crystal & symmetry & case & functional & remark & electron-wind coefficient K = Z*$_{wind}$ ρ for current along the jump (negative for a push along the electron flow) [uOhm cm] \\
\hline
iridium & #225 & exchange of a solute Nb atom with a neighboring Ir vacancy, d = 2.72 Å, Δ(x, y, z) = (0, 0.5, 0.5) in fractional coordinates & PBEsol + a wind-force scattering model & the same calculation in r2SCAN missed its lab check; its sign is often wrong in transition metals & 134 \\
silver & #225 & exchange of a solute Sb atom with a neighboring Ag vacancy, d = 2.9 Å, Δ(x, y, z) = (0, 0.5, 0.5) in fractional coordinates & LAK + a wind-force scattering model & the same calculation in r2SCAN missed its lab check & -659 \\